CH₃ adsorbate on Mo(110) precovered with ethylcyclopentadienyl at an areal density of 2.3 nm⁻², lateral cell area: 1.75 nm² by rev-vdW-DF2 → minimum bond length from adsorbed-species carbon to surface molybdenum 2.29 angstrom, longest C-H bond length in the adsorbate 1.13 angstrom